{"compound": "Sr2TeH2", "space_group": "I4/mmm", "method": "r²SCAN-L", "ΔHf [eV atom⁻¹]": -1.2}
{"compound": "SrPd2In5", "space_group": "C2/m", "system": "on the lattice of SrCu2In5", "method": "DFT-PBEsol", "wavenumber of the lowest-lying optical phonon at the Brillouin zone centre (negative if imaginary) [cm^-1]": 48.24}
{"compound": "hexagonal Al₃AuAgSr", "space_group": "P6₃/mmc, #194", "method": "HSE12", "calculated band gap [eV]": 0.0}
{"compound": "tetragonal PdRb₂F₅", "space_group": "P4/mmm, #123", "system": "under 2.5 GPa pressure", "method": "DFT-HSE06", "calculated band gap [eV]": 0.0}
{"compound": "SrCuTeF", "space_group": "P4/nmm", "method": "DFT-HSE06", "calculated band gap [eV]": 2.6}
{"compound": "KNa2Au3P2", "space_group": "R-3m", "method": "SCAN", "ΔHf [eV atom⁻¹]": -0.6}
{"compound": "trigonal ZnCd₂SSe₂", "space_group": "P3m1, #156", "method": "Stillinger-Weber (force field)", "remark": "without LO-TO splitting", "ω_max(Γ) [cm^-1]": 421}
{"compound": "CaYPt2", "space_group": "P4/mmm", "method": "LDA+SOC", "density of electronic states g(E) within roughly 0.2 eV on either side of the Fermi level [states/eV per atom]": 0.453, "mean carrier speed at the Fermi energy [10⁵ m/s]": 6.366}